Calculated properties

At the transition-state theory on r2SCAN-D4//PBE0-D3(BJ) level, the gas-phase reaction Ba(OiPr)2 → Ba(OH)(OiPr) + propene (remark: not checked against measurements) shows a log10 of the first-order rate coefficient at the high-pressure limit, in s⁻¹, at 200 °C of -14.2, a log10 of the first-order rate coefficient at the high-pressure limit, in s⁻¹, at 300 °C of -9.4 and a log10 of the first-order rate coefficient at the high-pressure limit, in s⁻¹, at 400 °C of -5.9.

According to scalar-relativistic r2SCAN, an isolated pair of neutral Cd and Sn atoms (lowest electronic state found, spin-unrestricted) has a N↑ − N↓ at 0.9 Å separation of 0.00, a N↑ − N↓ at 1 Å separation of 0.00, a N↑ − N↓ at 1.1 Å separation of 0.00, a N↑ − N↓ at 1.2 Å separation of 2, a N↑ − N↓ at 1.3 Å separation of 2 and a N↑ − N↓ at 1.4 Å separation of 2.

According to a mean-field microkinetic model on r2SCAN+rVV10//rev-vdW-DF2 (worse than guessing on published processes), thermal atomic layer deposition of Mo3Si from Mo(C6H6)2 followed by SiH3CH3 on the Si-terminated Mo3Si(110) surface (doses: 10 Pa for 2 s then 100 Pa for 10 s, with 5 s purges) (remark: this model missed its lab check; the model has no sink for the precursor's carbon, so any that stays limits growth; no growth of Mo3Si, with solid C favoured; that may be false, as this functional puts deposition too far uphill; the lack of growth may be false, as a ligand can't leave in the model) has a net Mo loading per cycle at T = 100 °C of 0.00 atoms/nm² and a net Si loading per cycle at T = 100 °C of 0.00 atoms/nm².

According to HSE06, Zr5Sn3C [P63/mcm] (after r2SCAN structural relaxation) has a ⟨v_F⟩ of 3.59 ×10⁵ m/s.

According to PBEsol + Boltzmann transport, Al-terminated C2/m CuAl(001) under a thin melt-quenched TiN layer (layer of 44 atoms per nm², mean of 2 samples, cut with its top layer 0.22 Å above the next (Al) layer, termination variant 1, 146 Å² surface cell, cell with β = 125°) (remark: the same calculation in r2SCAN missed its lab check on pure metals; a learned potential made the layer; the bare face reconstructs in this cell; so thin a layer can crystallize, which makes the result depend on the cell) has a drift-momentum loss fraction 1 − p on electron scattering (specular = 0) of 0.813, a direction-averaged (ρ − ρ_bulk)·d per surface of a thick film of 18.85 μΩ cm nm, a Δρ·d per surface, thick-film limit, I ∥ [010] of 14.59 μΩ cm nm and a Δρ·d per surface, thick-film limit, I ∥ [100] of 23.09 μΩ cm nm.

According to HSE06 ΔSCF on r2SCAN+rVV10 geometries, a surface Ti atom (bonded to 5 O, and to Br of the adsorbate; 0.5 Å below the adsorbate-free surface's top heavy atom) beside reacted HBr (split into Br (on Ti) and H (on O)) on clean anatase TiO2(101) (surface coverage 0.86 nm⁻²) (remark: its lab check passed, but had no case like this; other products may be lower; less sure for a transition metal in a compound) has a Ti 2p3/2 binding energy shift relative to the substrate peak of -0.19 eV.

At the scalar-relativistic LDA level, an isolated system of one neutral zinc atom and one neutral osmium atom (lowest electronic state found, relative to the separated-atom limit) (remark: not checked against measurements) shows an energy relative to the separated atoms at R = 0.8 Å of 442.7 eV and an energy relative to the separated atoms at R = 0.9 Å of 263.7 eV.

According to rev-vdW-DF2, SiH3N(CH3)2 on Si-terminated C54-TiSi2(111) (remark: some starts fell apart, so it may be short-lived) has a shortest N-Si distance (adsorbate N, surface Si) of 1.97 Å, a shortest adsorbate-surface Si-Si bond length of 2.56 Å, a shortest Si-Ti distance (adsorbate Si, surface Ti) of 2.65 Å, a shortest H-Ti distance (adsorbate H, surface Ti) of 1.82 Å, a C-N bond length of the adsorbed species of 1.48 Å and a N-Si bond length of the adsorbed species of 1.89 Å.